Calculated properties

orthorhombic CaPd6Ag5 [Immm] by DFT-r2SCAN => orbital-resolved DOS at EF for Ca 3d (eV⁻¹ per Ca atom) 0.19, orbital-resolved DOS at EF for Pd 4d (eV⁻¹ per Pd atom) 0.37, orbital-resolved DOS at EF for Ag 4d (eV⁻¹ per Ag atom) 0.057
Sr2CaPt7Al2 [R-3m] by DFT-r2SCAN => orbital-resolved DOS at EF for Sr 4d (eV⁻¹ per Sr atom) 0.30, orbital-resolved DOS at EF for Ca 3d (eV⁻¹ per Ca atom) 0.16, orbital-resolved DOS at EF for Pt 5d (eV⁻¹ per Pt atom) 0.26, orbital-resolved DOS at EF for Al 3p (eV⁻¹ per Al atom) 0.37
rhombohedral TiV2C2 [R-3m] by DFT-r2SCAN => orbital-resolved DOS at EF for Ti 3d (eV⁻¹ per Ti atom) 0.31, orbital-resolved DOS at EF for V 3d (eV⁻¹ per V atom) 0.52, orbital-resolved DOS at EF for C 2p (eV⁻¹ per C atom) 0.042
cubic Ba2IrAgZn6 [Fm-3m] by DFT-r2SCAN => orbital-resolved DOS at EF for Ba 5d (eV⁻¹ per Ba atom) 1.05, orbital-resolved DOS at EF for Ir 5d (eV⁻¹ per Ir atom) 0.38, orbital-resolved DOS at EF for Ag 4d (eV⁻¹ per Ag atom) 0.027, orbital-resolved DOS at EF for Zn 3d (eV⁻¹ per Zn atom) 0.006
rhombohedral Ca2LaPt9 [R-3m] by DFT-r2SCAN => orbital-resolved DOS at EF for Ca 3d (eV⁻¹ per Ca atom) 0.14, orbital-resolved DOS at EF for La 5d (eV⁻¹ per La atom) 0.37, orbital-resolved DOS at EF for La 4f (eV⁻¹ per La atom) 0.058, orbital-resolved DOS at EF for Pt 5d (eV⁻¹ per Pt atom) 0.55
monoclinic Sr12Au5N2 [C2/m] by DFT-r2SCAN => orbital-resolved DOS at EF for Sr 4d (eV⁻¹ per Sr atom) 0.36, orbital-resolved DOS at EF for Au 5d (eV⁻¹ per Au atom) 0.018, orbital-resolved DOS at EF for N 2p (eV⁻¹ per N atom) 0.16
tetragonal La2Pd3GaSn4 [P-4m2] by DFT-r2SCAN => orbital-resolved DOS at EF for La 5d (eV⁻¹ per La atom) 0.58, orbital-resolved DOS at EF for La 4f (eV⁻¹ per La atom) 0.099, orbital-resolved DOS at EF for Pd 4d (eV⁻¹ per Pd atom) 0.19, orbital-resolved DOS at EF for Ga 4s (eV⁻¹ per Ga atom) 0.066, orbital-resolved DOS at EF for Ga 4p (eV⁻¹ per Ga atom) 0.16, orbital-resolved DOS at EF for Sn 5s (eV⁻¹ per Sn atom) 0.048
orthorhombic Y6Rh5Pt [Cmmm] by DFT-r2SCAN => orbital-resolved DOS at EF for Y 4d (eV⁻¹ per Y atom) 0.34, orbital-resolved DOS at EF for Rh 4d (eV⁻¹ per Rh atom) 0.46, orbital-resolved DOS at EF for Pt 5d (eV⁻¹ per Pt atom) 0.23
rhombohedral Sc2Au4ZnAl [R-3m] by DFT-r2SCAN => orbital-resolved DOS at EF for Sc 3d (eV⁻¹ per Sc atom) 0.88, orbital-resolved DOS at EF for Au 5d (eV⁻¹ per Au atom) 0.092, orbital-resolved DOS at EF for Zn 3d (eV⁻¹ per Zn atom) 0.005, orbital-resolved DOS at EF for Al 3p (eV⁻¹ per Al atom) 0.37
monoclinic Pd2AuTe4 [C2/m] by r²SCAN+rVV10 => orbital-resolved DOS at EF for Pd 4d (eV⁻¹ per Pd atom) 0.38, orbital-resolved DOS at EF for Au 5d (eV⁻¹ per Au atom) 0.14, orbital-resolved DOS at EF for Te 5s (eV⁻¹ per Te atom) 0.033, orbital-resolved DOS at EF for Te 5p (eV⁻¹ per Te atom) 0.59
monoclinic La6Bi2SbSe3 [C2/m] by r²SCAN+rVV10 => orbital-resolved DOS at EF for Se 4p (eV⁻¹ per Se atom) 0.052
tetragonal Sc2Mg2PtAuZn2 [P-4m2] by DFT-r2SCAN => orbital-resolved DOS at EF for Sc 3d (eV⁻¹ per Sc atom) 1.09, orbital-resolved DOS at EF for Pt 5d (eV⁻¹ per Pt atom) 0.20, orbital-resolved DOS at EF for Au 5d (eV⁻¹ per Au atom) 0.079, orbital-resolved DOS at EF for Zn 3d (eV⁻¹ per Zn atom) 0.012
orthorhombic Ta3W2Mo3 [Immm] by DFT-r2SCAN => orbital-resolved DOS at EF for Ta 5d (eV⁻¹ per Ta atom) 0.28, orbital-resolved DOS at EF for W 5d (eV⁻¹ per W atom) 0.31, orbital-resolved DOS at EF for Mo 4d (eV⁻¹ per Mo atom) 0.42
orthorhombic CaFeRh [Imma] by DFT-r2SCAN => orbital-resolved DOS at EF for Ca 3d (eV⁻¹ per Ca atom) 0.32, orbital-resolved DOS at EF for Fe 3d (eV⁻¹ per Fe atom) 1.06, orbital-resolved DOS at EF for Rh 4d (eV⁻¹ per Rh atom) 0.43
tetragonal MnCu3Au12 [P4/mmm] by DFT-r2SCAN => orbital-resolved DOS at EF for Mn 3d (eV⁻¹ per Mn atom) 0.26, orbital-resolved DOS at EF for Cu 3d (eV⁻¹ per Cu atom) 0.061, orbital-resolved DOS at EF for Au 5d (eV⁻¹ per Au atom) 0.11
hexagonal Ti4ZnC3 [P63/mmc] by DFT-r2SCAN => orbital-resolved DOS at EF for Ti 3d (eV⁻¹ per Ti atom) 0.40, orbital-resolved DOS at EF for Zn 3d (eV⁻¹ per Zn atom) 0.012, orbital-resolved DOS at EF for C 2p (eV⁻¹ per C atom) 0.045
hexagonal Pd3B [P6322] by DFT-r2SCAN => orbital-resolved DOS at EF for Pd 4d (eV⁻¹ per Pd atom) 0.25, orbital-resolved DOS at EF for B 2p (eV⁻¹ per B atom) 0.22
cubic Zn2In [Fd-3m] by DFT-r2SCAN => orbital-resolved DOS at EF for Zn 3d (eV⁻¹ per Zn atom) 0.010, orbital-resolved DOS at EF for In 5s (eV⁻¹ per In atom) 0.14, orbital-resolved DOS at EF for In 5p (eV⁻¹ per In atom) 0.32
rhombohedral Y2MnIr3 [R-3m] by DFT-r2SCAN => orbital-resolved DOS at EF for Y 4d (eV⁻¹ per Y atom) 0.40, orbital-resolved DOS at EF for Mn 3d (eV⁻¹ per Mn atom) 0.47, orbital-resolved DOS at EF for Ir 5d (eV⁻¹ per Ir atom) 0.45
tetragonal YZrPb [P4/nmm] by DFT-r2SCAN => orbital-resolved DOS at EF for Y 4d (eV⁻¹ per Y atom) 0.72, orbital-resolved DOS at EF for Zr 4d (eV⁻¹ per Zr atom) 0.84, orbital-resolved DOS at EF for Pb 6s (eV⁻¹ per Pb atom) 0.004, orbital-resolved DOS at EF for Pb 6p (eV⁻¹ per Pb atom) 0.15
ZnInGa2 [P21/m] by DFT-r2SCAN => orbital-resolved DOS at EF for Zn 3d (eV⁻¹ per Zn atom) 0.011, orbital-resolved DOS at EF for In 5s (eV⁻¹ per In atom) 0.12, orbital-resolved DOS at EF for In 5p (eV⁻¹ per In atom) 0.28, orbital-resolved DOS at EF for Ga 4s (eV⁻¹ per Ga atom) 0.094, orbital-resolved DOS at EF for Ga 4p (eV⁻¹ per Ga atom) 0.27
tetragonal TiRh4Zn2Si [P4/mmm] by DFT-r2SCAN => orbital-resolved DOS at EF for Ti 3d (eV⁻¹ per Ti atom) 0.41, orbital-resolved DOS at EF for Rh 4d (eV⁻¹ per Rh atom) 0.24, orbital-resolved DOS at EF for Zn 3d (eV⁻¹ per Zn atom) 0.005, orbital-resolved DOS at EF for Si 3p (eV⁻¹ per Si atom) 0.15
orthorhombic La3Zn4Ge4 [Immm] by DFT-r2SCAN => orbital-resolved DOS at EF for La 5d (eV⁻¹ per La atom) 0.73, orbital-resolved DOS at EF for La 4f (eV⁻¹ per La atom) 0.070, orbital-resolved DOS at EF for Zn 3d (eV⁻¹ per Zn atom) 0.010, orbital-resolved DOS at EF for Ge 4s (eV⁻¹ per Ge atom) 0.012, orbital-resolved DOS at EF for Ge 4p (eV⁻¹ per Ge atom) 0.14
rhombohedral Sr2Pt6GaB [R-3m] by DFT-r2SCAN => orbital-resolved DOS at EF for Sr 4d (eV⁻¹ per Sr atom) 0.17, orbital-resolved DOS at EF for Pt 5d (eV⁻¹ per Pt atom) 0.24, orbital-resolved DOS at EF for Ga 4s (eV⁻¹ per Ga atom) 0.031, orbital-resolved DOS at EF for Ga 4p (eV⁻¹ per Ga atom) 0.29, orbital-resolved DOS at EF for B 2p (eV⁻¹ per B atom) 0.41